Computed values

Crystal & Space group & Case & Functional & Remark & Isotropic hf interaction constant a of ⁶⁹Ga [MHz] & Dipolar hyperfine coupling T(⁶⁹Ga) (A∥ = A$_{iso}$ + 2T) [MHz] \\
\hline
wurtzite GaN & P63mc & As on N's site next to Fe on Ga's site, charge -1, spin 2, about C1 symmetry, nucleus: Ga with 4 N at 1.94 to 1.95 Å, 4.64 Å from the atom with the most spin & DD-PBE0 on HSE06 geometries & the isotropic part lacks core polarization & 17.3 & 1.04 \\